Calculated properties

Task: estimate the MACE-MPA-0 (machine-learned potential) result for ordered Cu2Zn0.5Cd0.5GeS2Te2 in P1, no. 1.
Answer: isotropic shear modulus μ (Hill approximation) 18.84 GPa, polycrystalline Young's modulus (Hill) 50.23 GPa, max. Γ phonon freq. (computed cell) 296.4 cm-1, Voigt-Reuss-Hill Poisson ratio ν_VRH 0.333, polycrystalline P-wave velocity 3.791 km/s and isotropic aggregate VS 1.897 km/s

Q: What does DFT-PBEsol give for Sb2ScAlO6 in R3m?
A: The isotropic shear modulus μ (Hill approximation) is 40.00 GPa, the polycrystalline Young's modulus (Hill) is 105.8 GPa, the second-order elastic constant C11 is 207.1 GPa, the second-order elastic constant C12 is 97.61 GPa, the second-order elastic constant C13 is 39.49 GPa and the second-order elastic constant C33 is 154.4 GPa.

Q: What does PET-OMAD-S (machine-learned potential) give for Ga4AlSb5 in I-4?
A: The isotropic shear modulus μ (Hill approximation) is 26.96 GPa, the polycrystalline Young's modulus (Hill) is 68.24 GPa, the second-order elastic constant C11 is 78.53 GPa, the second-order elastic constant C12 is 30.28 GPa, the second-order elastic constant C13 is 36.63 GPa and the second-order elastic constant C33 is 72.48 GPa.

Q: What does DFT-PBEsol give for AlGaS2Se in Cc, no. 9?
A: The isotropic shear modulus μ (Hill approximation) is 19.06 GPa, the polycrystalline Young's modulus (Hill) is 46.81 GPa, the max. Γ phonon freq. (computed cell) is 464.9 cm-1, the energy of mixing ΔE_mix (reference states: Ga2S2Se and Al2S2Se, both in space group I41md) is 1.689 meV/atom, the Voigt-Reuss-Hill Poisson ratio ν_VRH is 0.228 and the polycrystalline P-wave velocity is 4.063 km/s.